With WC, we obtain for ZrSi (F-43m) (under 12 GPa) (remark: doubtful: the average over energy may be far from the value at the Fermi level itself, and can even change the other way) a density of states within about 0.2 eV of the Fermi energy of 0.665 states/eV per atom.
With PBEsol+D3(BJ), we obtain for Na$_{2}$MgSe$_{2}$ (Ibam) (+2.4% uniaxial deformation along [001]) (remark: doubtful) a directional harmonic mean hole mass ⟨1/m$_{h}$*⟩⁻¹ of 0.555 m₀.
Calculations on PbRuO$_{3}$ (Pm-3m) with PW91 yield a density of states within about 0.2 eV of the Fermi energy of 0.536 states/eV per atom, a spin polarization near E$_{F}$ of -8.30 % and a maximum local spin moment of 0.928 μ_B.
Calculations on MgCdZn$_{2}$Te$_{4}$ (Cm) ((001) plane strained biaxially by -0.75%) with GGA-PBEsol yield a strain energy E$_{s}$ of 0.746 meV atom⁻¹ and an average of the two in-plane principal stresses (tension taken as positive) of -0.470 GPa.
With GGA-PBE, we obtain for CrMnIr$_{2}$B$_{2}$ (Amm2) a maximum local spin moment of 3.520 μ_B.
With GGA-PBEsol, we obtain for CsLuF$_{4}$ (R-3m) (at the lattice parameters of RbLuF$_{4}$) a bulk modulus K of 86 GPa.
Calculations on HfTiGe$_{2}$O$_{8}$ (I-42m) with MACE-MPA-0 (machine-learned potential) yield a formation energy from the elements of -2.4 eV/atom.
With SCAN, we obtain for PbCdTe2 (P3m1) (remark: doubtful: it includes the strain energy of another functional's geometry) a formation energy from the elements of -0.3 eV/atom.